{"compound": "Cu2AgCo2", "space_group": "R-3m, #166", "system": "(0001) in-plane biaxial strain of +1.2%", "method": "PET-OMat-S (machine-learned potential)", "strain-induced change in total energy [meV/atom]": 3.216, "average in-plane normal stress (+ tensile, − compressive) [GPa]": 3.269}
{"compound": "alpha-zinc phosphide", "space_group": "P42/nmc, #137", "system": "(100) in-plane biaxial strain of -1%", "method": "PET-OMAD-S+D3(BJ) (machine-learned potential)", "strain-induced change in total energy [meV/atom]": 1.647, "average in-plane normal stress (+ tensile, − compressive) [GPa]": -1.548}
{"compound": "Zn2Hg2CdTe5", "space_group": "Imm2, #44", "system": "uniaxial strain ∥ [100]: +1.5%", "method": "Stillinger-Weber (force field)", "strain-induced change in total energy [meV/atom]": 1.187, "σ_uniaxial (tensile > 0) [GPa]": 0.817}
{"compound": "Ti2ZrPb3O9", "space_group": "Cmm2, #35", "system": "under uniaxial strain of +3.6% in the [010] direction, other dimensions fixed", "method": "GGA-PBE", "strain-induced change in total energy [meV/atom]": 11.46, "σ_uniaxial (tensile > 0) [GPa]": 7.069}
{"compound": "ZrTi2N3", "space_group": "P2/m", "system": "+1.2% uniaxial strain along [010]", "method": "PET-OMAD-S (machine-learned potential)", "strain-induced change in total energy [meV/atom]": 1.496, "σ_uniaxial (tensile > 0) [GPa]": 3.875}
{"compound": "germanium monosulfide (GeS)", "system": "ultrathin sheet, in-plane strain: +0.5%, biaxial", "method": "PET-OMat-S (machine-learned potential)", "strain-induced change in total energy [meV/atom]": 0.276, "average in-plane stress σ_2D (+ tensile, − compressive) [N/m]": 0.212}
{"compound": "Sn2TiS3Se3", "system": "ultrathin sheet, uniaxial strain of +1% parallel to the shortest primitive vector, no Poisson relaxation", "method": "GGA-PBEsol", "strain-induced change in total energy [meV/atom]": 0.637, "uniaxial membrane stress (negative in compression) [N/m]": 0.597}
{"compound": "Ge5Si", "space_group": "P-3m1, #164", "system": "(0001) in-plane biaxial strain of -3%", "method": "GGA-PBEsol", "strain-induced change in total energy [meV/atom]": 23.15, "average in-plane normal stress (+ tensile, − compressive) [GPa]": -5.831}
{"compound": "SiGe", "space_group": "I-4m2, #119", "system": "uniaxial strain ∥ [110]: +1%", "method": "r²SCAN", "strain-induced change in total energy [meV/atom]": 0.828, "σ_uniaxial (tensile > 0) [GPa]": 1.197}
{"compound": "AlNa3P2", "space_group": "C2/c, #15", "system": "(001) in-plane biaxial strain of -4.5%", "method": "PET-OMat-S+D3(BJ) (machine-learned potential)", "strain-induced change in total energy [meV/atom]": 15.39, "average in-plane normal stress (+ tensile, − compressive) [GPa]": -2.781}
{"compound": "FePt", "space_group": "Imm2", "system": "+1.8% shear strain between [100] and [010]", "method": "MEAM (force field)", "strain-induced change in total energy [meV/atom]": 1.260, "τ_shear [GPa]": 1.673}
{"compound": "MgZn3O4", "space_group": "P-4m2", "system": "+4.5% uniaxial strain along [110]", "method": "rigid-ion Morse (force field)", "strain-induced change in total energy [meV/atom]": 3.676, "σ_uniaxial (tensile > 0) [GPa]": 2.520}
{"compound": "O3-sodium cobalt oxide", "space_group": "R-3m, #166", "system": "uniaxial strain ∥ [1-100]: +1.6%", "method": "r²SCAN", "remark": "doubtful", "strain-induced change in total energy [meV/atom]": 2.247}
{"compound": "iron sesquioxide (Fe2O3)", "space_group": "R-3c, #167", "system": "ε_biax = +3% in the (0001) plane, all other strains zero", "method": "GGA-PBEsol", "remark": "doubtful", "strain-induced change in total energy [meV/atom]": 26.99}
{"compound": "ReWO6", "space_group": "P4/mmm, #123", "system": "uniaxial strain ∥ [001]: +1%", "method": "PET-OMAD-S (machine-learned potential)", "strain-induced change in total energy [meV/atom]": 2.476, "σ_uniaxial (tensile > 0) [GPa]": 5.851}
{"compound": "MoVNbO8", "space_group": "Cm, #8", "system": "uniaxial strain ∥ [001]: +2%", "method": "PET-OMat-S (machine-learned potential)", "strain-induced change in total energy [meV/atom]": 1.075, "σ_uniaxial (tensile > 0) [GPa]": 1.150}
{"compound": "zinc(II) sulfide (ZnS)", "space_group": "P63mc, #186", "system": "(0001) in-plane biaxial strain of -1%", "method": "PET-OMat-S (machine-learned potential)", "strain-induced change in total energy [meV/atom]": 1.893, "average in-plane normal stress (+ tensile, − compressive) [GPa]": -1.522}
{"compound": "rock-salt hafnium mononitride", "space_group": "Fm-3m, #225", "system": "(001) in-plane biaxial strain of +1.5%", "method": "MACE-MPA-0 (machine-learned potential)", "strain-induced change in total energy [meV/atom]": 8.516, "average in-plane normal stress (+ tensile, − compressive) [GPa]": 7.531}
{"compound": "Nb8CN7", "space_group": "P-3m1, #164", "system": "sheared by +1.5% between the [1-100] and [0001] axes", "method": "PET-OMat-S (machine-learned potential)", "strain-induced change in total energy [meV/atom]": 1.130, "τ_shear [GPa]": 2.299}
{"compound": "anti-K2NiF4-type Ca4Sb2O", "system": "(001) in-plane biaxial strain of -1%", "method": "r²SCAN", "strain-induced change in total energy [meV/atom]": 2.102, "average in-plane normal stress (+ tensile, − compressive) [GPa]": -1.256}
{"compound": "strontium aluminum niobate (Sr2AlNbO6)", "space_group": "P4/mmm, #123", "system": "(100) in-plane biaxial strain of -1%", "method": "r²SCAN", "strain-induced change in total energy [meV/atom]": 2.899, "average in-plane normal stress (+ tensile, − compressive) [GPa]": -3.948}
{"compound": "Si3GeC2", "space_group": "Cc", "system": "+1.2% biaxial strain in the (001) plane", "method": "GGA-PBEsol", "strain-induced change in total energy [meV/atom]": 4.269, "average in-plane normal stress (+ tensile, − compressive) [GPa]": 4.588}
{"compound": "WMoS2Se2", "space_group": "P-6m2", "system": "-4.5% biaxial strain in the (0001) plane", "method": "MACE-MPA-0+D3(BJ) (machine-learned potential)", "strain-induced change in total energy [meV/atom]": 69.59, "average in-plane normal stress (+ tensile, − compressive) [GPa]": -14.18}
{"compound": "RuPtO4", "space_group": "Cmmm", "system": "+1% uniaxial strain along [010]", "method": "SevenNet-l3i5 (machine-learned potential)", "strain-induced change in total energy [meV/atom]": 1.155, "σ_uniaxial (tensile > 0) [GPa]": 3.286}
{"compound": "MoWS3Se", "space_group": "Cm, #8", "system": "(100) in-plane biaxial strain of -1%", "method": "PET-MAD-S 1.6+D3(BJ) (machine-learned potential)", "strain-induced change in total energy [meV/atom]": 3.353, "average in-plane normal stress (+ tensile, − compressive) [GPa]": -2.840}
{"compound": "TiSi2NbC4", "space_group": "P3m1, #156", "system": "(0001) in-plane biaxial strain of -1.6%", "method": "PET-OMAD-S (machine-learned potential)", "strain-induced change in total energy [meV/atom]": 7.076, "average in-plane normal stress (+ tensile, − compressive) [GPa]": -5.979}
{"compound": "GaIn3N4", "space_group": "Pm, #6", "system": "(001) in-plane biaxial strain of +2%", "method": "r²SCAN", "strain-induced change in total energy [meV/atom]": 8.661, "average in-plane normal stress (+ tensile, − compressive) [GPa]": 4.918}
{"compound": "GaScO3", "space_group": "R-3", "system": "-0.75% uniaxial strain along [11-20]", "method": "PET-OMat-S (machine-learned potential)", "strain-induced change in total energy [meV/atom]": 0.403, "σ_uniaxial (tensile > 0) [GPa]": -1.546}
{"compound": "silver(I) sulfide (Ag2S)", "space_group": "Cmcm, #63", "system": "ε_biax = -1.5% in the (001) plane, all other strains zero", "method": "r²SCAN", "strain-induced change in total energy [meV/atom]": 4.593, "average in-plane normal stress (+ tensile, − compressive) [GPa]": -2.341}
{"compound": "SnNCl", "space_group": "P3m1, #156", "system": "uniaxial strain ∥ [1-100]: -1%", "method": "PET-OMAD-S+D3(BJ) (machine-learned potential)", "strain-induced change in total energy [meV/atom]": 0.579, "σ_uniaxial (tensile > 0) [GPa]": -1.249}
{"compound": "trigonal tellurium", "system": "under uniaxial strain of +1.5% in the [11-20] direction, other dimensions fixed", "method": "LDA", "strain-induced change in total energy [meV/atom]": 1.273, "σ_uniaxial (tensile > 0) [GPa]": 0.818}
{"compound": "cubic BaTiO3", "space_group": "Pm-3m", "system": "-1.5% biaxial strain in the (001) plane", "method": "GGA-PBEsol", "strain-induced change in total energy [meV/atom]": 6.676, "average in-plane normal stress (+ tensile, − compressive) [GPa]": -5.695}